rev-vdW-DF2 with spin-orbit coupling gives a 4-layer stack of H-MoTe2 in AbA CaC AbA BaB stacking (stacking sequence read from the bottom up, capital letters denote anions) (remark: not checked against measurements) a layer 1 character of the conduction-band minimum (bottom layer = 1) of 13 %, a layer 2 character of the conduction-band minimum (bottom layer = 1) of 41 %, a layer 3 character of the conduction-band minimum (bottom layer = 1) of 32 % and a layer 4 character of the conduction-band minimum (bottom layer = 1) of 14 %. HSE06 on r2SCAN+rVV10 geometries predicts that 4L WS2 with the stacking sequence AbA/BcB/CaC/AcA (stacking sequence read from the bottom up, capital letters denote anions) (remark: not checked against measurements) has a layer 1 character of the conduction-band minimum (bottom layer = 1) of 100 %, a layer 2 character of the conduction-band minimum (bottom layer = 1) of 0.00 %, a layer 3 character of the conduction-band minimum (bottom layer = 1) of 0.00 % and a layer 4 character of the conduction-band minimum (bottom layer = 1) of 0.00 %.